Computed values

monoclinic hafnium oxide (P2_1/c, monoclinic), selenium dopant on an oxygen site, O site, CN = 4 (Hf), d_avg = 2.20 Å, M = 1 μB (q = +5), 0 μB (q = +4)
functional: HSE06
remark: it has rearranged away from the named sites; one charge is never the lowest (negative U); an unsure charge correction; such energies were too low in their lab check
vertical emission energy for recombination of a conduction band electron with the defect in charge state +5: 4.72 eV